Computed values

HSE06 on r²SCAN geometries predicts that an O atom (bonded to 2 Ga and 1 Zn; 2.87 Å from the defect) at an O vacancy (charge +2; the missing O was bonded to 1 In and 2 Zn; nearest metals In at 2.3 Å, Zn at 2.5 Å, Zn at 2.8 Å, Ga at 3.2 Å and Ga at 3.4 Å) in amorphous InGaZnO4 of low density (4.75 g/cm³) (remark: such values missed their lab check; a learned potential made the glass) has a ¹⁷O quadrupolar coupling constant C_Q of 4.97 MHz. r2SCAN predicts that tetragonal (P42/nmc) Hf0.5Zr0.5O2 with Ga on 12.5% of the cation sites and Nb on 12.5% of the cation sites (stress-free, one quasi-random Hf12Zr12Ga4Nb4O64 cell) (remark: not checked against measurements; the tetragonal cell is distorted, and is tetragonal only on average) has a smallest pseudocubic lattice constant of 5.028 Å, a bpc (apc ≤ bpc ≤ cpc) of 5.040 Å and a length of the longest pseudocubic cell edge of 5.306 Å.